Calculated properties

Compound; Symmetry; Functional; Volume per atom [A^3/atom]
Ba3Al12Se20; Pmn21, #31; r2SCAN; 27
KCaVO4; Pnma, #62; r2SCAN; 14